DFT results

compound & symmetry & system & functional & result \\
\hline
Ga2SiTe & P3m1, #156 & biaxial ε_∥ = -1%, (0001) plane & PET-OMat-S+D3(BJ) (machine-learned potential) & E_strain 2.134 meV per atom; average in-plane normal stress (+ tensile, − compressive) -1.381 GPa \\
WZrS4 & - & free-standing 2D crystal, in the WMoS4 lattice & PBE & density of states within about 0.2 eV of the Fermi energy 0.516 states/eV per atom \\